First-principles data

Compound; Symmetry; Method; Magnetic moment [μB/atom]
La3Fe2Sb6; P2/c, No. 13; r2SCAN; 0.00
Zr36Au16C18PS; Pm, No. 6; r2SCAN; 0.00